Co₃Ti(PO₄)₄ in Pm, no. 6 by r²SCAN+U -> effective mass of holes in the a direction 8.0 m0, hole effective mass along b 23 m0
K₂Mg(H₂P₂O₇)₂·2H₂O in P1̄, no. 2 by r²SCAN -> hole effective mass at 5° from the b axis 20 m0, hole effective mass at 12° from the c axis 27 m0, mh* (5° from a*) 39 m0
BiIn₂S₄ in P4/nnc, no. 126 by r²SCAN+rVV10 -> mh (∥ ab) 1.5 m0, m*h,∥c 13 m0
CsBa2I5 in Immm by r²SCAN+rVV10 -> effective mass of holes in the a direction 5.8 m0, hole effective mass along b 9.0 m0, m*h,∥c 15 m0
Tl₂Ca(SeO₃)₂ in C2/m, no. 12 by r²SCAN+rVV10 -> effective hole mass along a direction tilted 2° from the normal to the a–b plane 0.78 m0, hole effective mass along b 2.0 m0, hole effective mass at 2 degrees from the crystallographic a direction 5.0 m0
MgFe₁₁O₁₈ in P1, no. 1 by r²SCAN+U -> effective mass of holes in a direction inclined at 14° to [110] 2.6 m0, effective mass of holes in a direction inclined at 18° to [011] 3.5 m0, effective mass of holes in a direction inclined at 22° to [11̄0] 6.2 m0
C10H8N4I4 in P-1 by r²SCAN+rVV10 -> effective mass of holes in a direction inclined at 11° to [11̄0] 2.1 m0, effective mass of holes in a direction inclined at 19° to [101] 6.2 m0, effective mass of holes in a direction inclined at 17° to [111̄] 18 m0
LiCd2AlTe4 in I-4 by r²SCAN+rVV10 -> mh (∥ ab) 0.70 m0, m*h,∥c 0.71 m0
SnSb₄Se₇ in P3̄m1, no. 164 by r²SCAN+rVV10 -> mh (∥ ab) 0.33 m0, m*h,∥c 0.24 m0
KNaY2Cl8 in P2/m by r²SCAN+rVV10 -> effective hole mass along a direction tilted 2° from the normal to the a–b plane 9.0 m0, hole effective mass along b 13 m0, hole effective mass at 2 degrees from the crystallographic a direction 20 m0
CsScSnCl₆ in P312, no. 149 by r²SCAN+rVV10 -> mh (∥ ab) 13 m0, m*h,∥c 44 m0
C₂₁H₁₇ClFN₃O₂ in P1, no. 1 by r²SCAN+rVV10 -> effective mass of holes in a direction inclined at 16° to [110] 2.8 m0, effective mass of holes in a direction inclined at 4° to [11̄0] 11 m0
AgCmTe₂ in P4̄2₁m, no. 113 by r²SCAN+rVV10 -> mh (∥ ab) 0.57 m0, m*h,∥c 0.40 m0
C₁₂H₁₃N₃O₄ in Cc, no. 9 by r²SCAN+rVV10 -> m*h,∥c 3.2 m0
PtBr₂ in R3̄m, no. 166 by r²SCAN+rVV10 -> mh (∥ ab) 21 m0, m*h,∥c 7.5 m0
Mn2ScS4 in P41 by r²SCAN -> mh (∥ ab) 18 m0, m*h,∥c 4.3 m0